Calculated properties

tetragonal HfCoGe in P4/nmm, No. 129 / r2SCAN+rVV10 / DOS within ~0.2 eV of EF 0.707 states/eV per atom